First-principles data

formula & space group & system & theory & remark & result \\
\hline
(110) surface of germanium with every outermost atom terminated by a single hydrogen atom & - & etch step (*Ge)(*GeH)GeI2 + HI(g) → (*Ge)GeI3 + *GeH2 (HI breaking the Ge-Ge chain bond; once the site has reacted with 1 HI), A$_{cell}$ = 1.36 nm² & HSE06-D3(BJ)//r2SCAN+rVV10 & not checked against measurements; other bonds change too & product energy minus the sum of the isolated reactant energies -1.52 eV \\
zinc blende SiGe & No. 216 & complex formed by gallium at the silicon position and a germanium vacancy (GaSi–VGe), chemically ordered alloy, total spin moment of 1 μ_B in the 0 charge state and 2 μ_B in the -1 charge state & r2SCAN & the same atoms are lower as another defect; the spin is unsure; this method missed its lab check & acceptor level (1-/0) above E$_v$ 0.27 eV; acceptor level (1-/0) below E$_c$ 0.50 eV \\
fluorinated α-phase Al$_2$O$_3$(0001) with 15.3 F per square nanometre & - & ligand transfer F* + Zn(C2H5)2 → C2H5* + ZnF(C2H5), which hands C2H5 to a top Al atom (originally bonded to 3 O and 3 F), 1.37 nm² slab cell & HSE06-D3(BJ)//r2SCAN+rVV10 & r2SCAN+rVV10 missed its lab check on barriers & forward activation barrier starting from the adsorbed reactant 1.81 eV; E$_{TS}$ − E$_{separated}$ reactants 1.29 eV; reverse activation barrier relative to the adsorbed products 0.30 eV; E$_a$,overall (largest rise from any state to a later one, incl. desorption) 2.35 eV \\
dinickel silicide & No. 62 & tin at the silicon position (SnSi) & RPBE on r2SCAN geometries & not checked against measurements & Sn impurity formation energy, referenced to bulk Sn and bulk Si 1.68 eV \\
(0001)-oriented wurtzite-phase ZnO, surface-hydroxylated to 5.6 bridging OH groups/nm² & - & N atom (in C5H15N2Sn; bonded to 2 C and Sn, and to Zn of the surface) of the adsorbed product of the step O-H* + SnMe(NMe2)3 → O-SnMe(NMe2)2* + HNMe2, adsorbate coverage of 0.92 per nm² & r2SCAN ΔSCF on r2SCAN+rVV10 geometries & its lab check passed, but had no case like this; the slab has an unscreened polarization field; the slab's own field lowers the top's lines by roughly 0.2 eV against the substrate's; the product may have lower forms & N 1s binding energy (referenced to the vacuum level of the adsorbate-free surface, calibrated to one measured line) 401.43 eV \\
β-gallium sesquioxide & - & complex formed by aluminum at the gallium position and calcium at the gallium position (AlGa–CaGa), charge 0, spin 1/2, on the Ga site with 6 O at a mean 2.00 Å and the Ga site with 6 O at a mean 2.00 Å, about C1 symmetry, nucleus: O with 2 Ga at 1.87 to 1.88 Å and 1 Al at 1.90 Å, 2.6 Å from the atom with the most spin & PBEsol on HSE06 geometries & - & ¹⁷O Fermi contact term -10.8 MHz; ¹⁷O dipolar hyperfine coupling T (A∥ = a$_{iso}$ + 2T) -17.4 MHz; ¹⁷O quadrupolar coupling constant C$_Q$ 4.80 MHz; Voronoi spin population of the atom 0.110 electrons \\
4H-carborundum & No. 186 & complex formed by beryllium at the silicon position and the fluorine interstitial (Be$_{\mathrm{Si}}$–F$_{\mathrm{i}}$), most favourable atomic arrangement for each defect charge & HSE06 & not checked against measurements & relaxation volume in charge state 0 8.8 Å³; strain derivative of the formation energy in charge state 0 under tensile biaxial strain in the (001) plane -119 meV/%; strain sensitivity of the defect formation energy under [100] uniaxial tensile stress, signed minimum over orientations (q = 0) -64 meV/%; strain sensitivity of the defect formation energy under [100] uniaxial tensile stress, signed maximum over orientations (q = 0) -12 meV/% \\
a-InGaO (In:Ga = 1:2) & - & O atom (of a hydroxyl; neighbours Ga at 1.96 Å (which has 4 O), Ga at 2.23 Å (5 O), In at 2.38 Å (6 O); H at 0.970 Å; 0.97 Å from the defect) at an O vacancy holding two H (charge +2; as one H on metal and a hydroxyl; the missing O was bonded to 3 Ga; nearest metals Ga at 1.8 Å, Ga at 2.3 Å, Ga at 2.7 Å, Ga at 3.0 Å and Ga at 3.0 Å) & r2SCAN & such values missed their lab check; a learned potential made the glass; the sign means little, as η is near 1 & ¹⁷O C_Q -6.31 MHz; η$_Q$ 0.90 \\
interstitial O near the Ge(001)/HfO$_2$ interface & - & 1.1 Å into the Ge from interface 1, the upper (001) face of Ge against HfO2, bonded to 2 Ge at charge +2, bonded to 1 Ge + 1 Hf at charge -2 & TASK & one site in one model; one charge is only metastable; includes a wider rearrangement of the stack; its rebonding leaves an atom further out short of a bond; not converged with the cell's size; its depth differs with its charge; the same calculation in HSE06 missed its lab check & thermodynamic charge-state transition energy (0/-1) from the top of the germanium valence band 1.84 eV; thermodynamic charge-state transition energy (0/-2) from the top of the germanium valence band 1.13 eV \\
aluminium arsenide & - & vanadium at the aluminum position, μ$_{tot}$(q = 0) = 2 μB, μ$_{tot}$(q = -1) = 3 μB & HSE06 & from an extrapolated curve; such barriers missed their lab check, and real ones can be far lower & classical barrier for electron capture at charge state 0 (configuration-coordinate diagram) 0.08 eV; height of the crossing point above the initial-state minimum in the configuration coordinate diagram, hole capture at q = -1 2.47 eV \\
dissociation of CH$_3$CH$_2$CH* into CH$_3$CH$_2$C* and H* on the Si-terminated HfSi(210) surface (lattice parameters b < c < a) & - & - & harmonic transition-state theory on rev-vdW-DF2 & this method missed its lab check on barriers & 200 °C forward rate constant, log10(k/s⁻¹) 3.3; 300 °C forward rate constant, log10(k/s⁻¹) 5.0; 400 °C forward rate constant, log10(k/s⁻¹) 6.3; common logarithm of the rate constant of the back reaction in s⁻¹ per site, at 300 °C and unit coverages 7.3 \\
bixbyite yttrium sesquioxide & - & complex formed by aluminum at the yttrium position and aluminum at the yttrium position (AlY–AlY), charge +1, spin 1/2, on the Y site with 6 O at a mean 2.28 Å and the Y site with 6 O at a mean 2.28 Å, about C1 symmetry, nucleus: O with 1 Al at 1.82 Å and 2 Y at 2.33 to 2.35 Å, 2.84 Å from the atom with the most spin & DD-PBE0 on HSE06 geometries & a lower, rearranged state exists & ¹⁷O Fermi contact term -11.2 MHz; ¹⁷O dipolar hyperfine coupling T (A∥ = a$_{iso}$ + 2T) -11.4 MHz; ¹⁷O quadrupolar coupling constant C$_Q$ -2.39 MHz; Voronoi spin population of the atom 0.065 electrons \\
amorphous SiO2 with one OH group to six Si (modelled as Si36O75H6) & - & reaction Si-OH + H2S → Si-SH + H2O of one molecule with one Si-OH bond, mean over 3 typical bonds & r2SCAN on r2SCAN+rVV10 geometries & the same calculation in r2SCAN+rVV10 missed its lab check on reaction energies; the glass is a bond-switching model & final-state energy relative to the free reactant molecule and pristine glass (by-product in the gas phase, negative if exoergic) 0.85 eV \\
gaseous Pt(acac)2 & - & name: bis(acetylacetonato)platinum & binary-encounter-Bethe (BEB) theory on G0W0 levels//ωB97X-D3(BJ) & not checked against measurements & total electron impact ionisation cross-section at 8 eV 0.0492 Å²; total electron impact ionisation cross-section at 10 eV 1.20 Å²; total electron impact ionisation cross-section at 12 eV 3.11 Å²; total electron impact ionisation cross-section at 15 eV 6.85 Å²; total electron impact ionisation cross-section at 20 eV 15.2 Å²; total electron impact ionisation cross-section at 30 eV 27.3 Å² \\
Sn atom dissolved interstitially in amorphous Ru$_{80}$P$_{20}$ & - & initial guess: largest voids, structure relaxed, mean across sites & PBEsol on r2SCAN geometries & not checked against measurements; a learned potential made the glass & incorporation energy with respect to bulk Sn 0.80 eV; solution energy at the saddle point of the lowest-barrier hop, relative to bulk Sn 2.70 eV \\
cubic diamond (carbon) & - & complex formed by substitutional silicon and the vacancy (SiC–VC), charge -1, spin 1/2, about C2h symmetry, nucleus: Si with 6 C at 1.95 to 1.98 Å, part of the defect, 1.98 Å from the atom with the most spin & PBEsol on HSE06 geometries & - & Voronoi spin population of the atom 0.036 electrons \\
boron monoarsenide & No. 216 & B-site Au in the core of the 30° B-core Shockley partial, Burgers vector 1/6⟨112⟩, line along ⟨110⟩, glide plane (111), core structure: glide set, with its core atoms paired along the line, one defect per 13.5 Å of line & HSE06 on r2SCAN geometries & the same calculation in r2SCAN missed its lab check in Si & defect–dislocation binding energy at E$_F$ = E$_V$ + 0.12 eV, positive for attraction 2.08 eV; defect–dislocation binding energy at E$_F$ = E$_V$ + 1.16 eV, positive for attraction 1.62 eV \\
CdS & P63mc & wurtzite structure, in shear on (10-10) along [-12-10], other stresses relaxed & r2SCAN & - & relative volume change at 21% shear strain -2.9 %; relative volume change at 24.5% shear strain -4.0 %; relative volume change at 26.3% shear strain -4.6 %; relative volume change at 28% shear strain -5.2 %; relative volume change at 29.8% shear strain -5.9 %; relative volume change at 31.5% shear strain -6.6 % \\
substitutional Pt on the Si site 2.3 Å below the Mo/Si-terminated (110) surface of tetragonal MoSi$_2$ & - & - & rev-vdW-DF2 & - & height of Pt relative to the top atomic plane of the clean surface -2.15 angstrom; Pt displacement from the ideal lattice site 0.17 angstrom; nearest Pt–Si separation 2.46 angstrom; nearest Pt–Mo separation 2.67 angstrom; net Bader charge of Pt -1.18 e; Δr$_{max}$ (host atoms) 0.18 angstrom \\
non-crystalline In–Ga–Zn oxide with [In]:[Ga]:[Zn] = 3:1:1 & - & O atom (bonded to 3 In; 1.91 Å from the defect) at interstitial H (charge +1; as a hydroxyl; nearest metals Ga at 2.4 Å, In at 2.6 Å, Ga at 2.6 Å, In at 2.9 Å and In at 2.9 Å) & HSE06 on r2SCAN geometries & such values missed their lab check; a learned potential made the glass & ¹⁷O C_Q 4.72 MHz \\
a-InGaO (In:Ga = 1:5) & - & O atom (neighbours Ga at 1.87 Å (which has 5 O), Ga at 1.97 Å (4 O), In at 2.03 Å (6 O); 3.56 Å from the defect) at an O vacancy (charge 0; the missing O was bonded to 4 Ga; nearest metals Ga at 1.9 Å, Ga at 1.9 Å, Ga at 2.4 Å, Ga at 2.8 Å and Ga at 3.1 Å) & LAK ΔSCF on r2SCAN geometries & not checked against measurements; a learned potential made the glass; includes a lasting rearrangement of the glass & O 1s chemical shift in binding energy, referenced to the average of all O sites in the defect-free film -0.79 eV \\
S-site Ti in free-standing 1T-HfS$_2$ single layer & - & - & r2SCAN+rVV10 with spin–orbit coupling & the same atoms are lower as another defect; such values missed their lab check & donor level (0/1+) above E$_v$ 1.32 eV; donor level (0/1+) below E$_c$ 0.24 eV; (+1/0) charge transition level relative to the vacuum level -5.32 eV \\
the reaction Ru(EtCp)2* → Ru(cyclo[C(CHCH3)CHCHCHCH])(EtCp)* + H* on Al-terminated RuAl(100) precovered with 22.3 Ru per nm² & - & 1.61 nm² cell & RPBE//rev-vdW-DF2 & the search may have missed a lower arrangement of the layer; it binds differently on the clean surface & E$_{TS}$(covered) − E$_{TS}$(clean), both relative to the gas phase -3.69 eV \\
O vacancy near the Al$_2$O$_3$/As-terminated GaAs(001) interface & - & 2.2 Å inside the amorphous Al$_2$O$_3$ layer from interface 1, the top As-terminated (001) GaAs face, 4 Al neighbours bonded & HISS & one site in one model; shallow levels aren't counted; a nearby site is lower; a lower state of another sort isn't counted; includes a wider rearrangement of the stack; a lower structure may be missing & stable defect charge at E$_F$ − E$_V$ = 0, with E$_V$ that of GaAs 2 e; charge state with the lowest formation energy for E$_F$ at the CBM of GaAs 0.00 e \\
gallium monophosphide & - & silicon at the phosphorus position (SiP), μ$_{tot}$(q = 0) = 1 μB, μ$_{tot}$(q = -1) = 0 μB & DD-r2SCAN & such values missed their lab check & vertical photoluminescence energy for electron capture at charge 0 2.00 eV; vertical optical transition energy for hole ionization at q = 0 0.35 eV \\
gaseous InH3(NHMe2) & - & name: (dimethylamine)trihydridoindium & binary-encounter-Bethe (BEB) theory on G0W0 levels//ωB97X-D3(BJ) & this method missed its lab check & peak total electron-impact ionisation cross-section 14.4 Å² \\
gallium mononitride & - & rhodium at the gallium position (RhGa), defect charge of +2 & PBEsol (partly with r2SCAN force constants) + T-matrix & not checked against measurements; the defect's scattering is probably a little low; a charged defect's resonance can depend on the cell's size; from a small supercell, whose images affect the defect strongly & ν$_{res}$, lowest resonant scattering frequency of phonons, sharp or broad, from phase shifts 3.3 THz \\
originally adsorbate-free NiSi(010) (space group setting Pnma, shortest cell edge b) after an uptake of 7.1 O atoms/nm² & - & 1.13 nm² slab cell & r2SCAN+rVV10 & a rebuilt layer, which a real surface needn't reach; the starting surface has a lower form & broken backbonds per supercell 33 \\
β-trisilicon tetranitride & - & complex formed by carbon at the silicon position and titanium at the silicon position (CSi–TiSi), total spin moment of 1 μB in the +1 charge state and 0 μB in the 0 charge state, with a metastable structure in the 0 charge state & HISS & - & generalised configuration coordinate offset ΔQ between the +1 and 0 charge states 1.26 amu^½ Å; largest atomic displacement between the +1 and 0 charge states 0.14 angstrom \\
dissociation of adsorbed ScBr$_3$ into adsorbed ScBr$_2$ and Br on Al/Sc-terminated Al$_3$Sc(111) at a preadsorbed Sc coverage of 10.3 nm⁻² & - & slab cell with a surface area of 1.16 nm² & harmonic transition-state theory on RPBE//rev-vdW-DF2 & an adsorbed state may be short-lived; it may split as it lands; may be too fast, as any rise to the separated fragments isn't counted & 200 °C forward rate constant, log10(k/s⁻¹) 7.5; 300 °C forward rate constant, log10(k/s⁻¹) 8.4; 400 °C forward rate constant, log10(k/s⁻¹) 9.0 \\
α-cristobalite SiO$_2$(101) slab bearing 4.9 single silanols (≡Si-OH) per square nanometer of surface & - & band of the bend of MoH bonded to three Cl and O (one mode per cell) at the reacting site after the step O-MoCl4* + SiH4 → O-MoHCl3* + SiH3Cl (earlier: MoCl5 binds at O-H and loses Cl as HCl), 1.6 nm² per periodic cell & r2SCAN+rVV10 & not checked against measurements; noisy force constants; the product may have lower forms & infrared band strength per cell for out-of-plane polarisation 0.3 km/mol \\
α-Ga$_2$O$_3$:Al (R-3c) with Al_Ga on 6.25% of Ga sites, 2.6×10²¹ cm⁻³ & - & neutral dopants arranged periodically, fixed undoped r2SCAN cell, without spin-orbit interaction & r2SCAN & not checked against measurements & doped-to-undoped conduction band velocity ratio at the filling level for one electron per dopant, corrected for supercell band folding 0.99; fraction of spectral weight remaining in the unfolded conduction band at the one-electron-per-dopant filling level 98 %; relative Al weight in conduction-band states at the one-electron-per-dopant filling level 0.7 %; pre-doping CB weight on the replaced atom at E$_F$ for 1 e⁻ per dopant 3.2 % \\